Calculated properties

| Compound | Symmetry | System | Method | Remark | Surface energy γ [J/m²] |
|---|---|---|---|---|---|
| Be$_7$GeN$_6$ | #21 | (3 1 1) surface plane | r²SCAN | may be polar | 2.04 |
| Ca$_2$W$_3$O$_8$ | #8 | (0 1 0) surface plane | r2SCAN+U | perhaps lowered by a distortion | 1.68 |
| Sc$_6$Au$_5$ | #71 | (0 1 2) surface plane | r²SCAN | - | 1.27 |
| Ta$_5$W$_4$B$_2$ | #127 | (1 0 2) surface plane | r²SCAN | - | 3.09 |